Crystal & System & Functional & Remark & Energy relative to the rock-salt phase [meV per formula unit] \\
\hline
(Zn_Mg)_1 in wurtzite MgO, 16-f.u. cell & relaxed to zero stress & HSE06 on r²SCAN+rVV10 geometries & not checked against measurements; the wurtzite cell's phonons weren't tested & 89.9 \\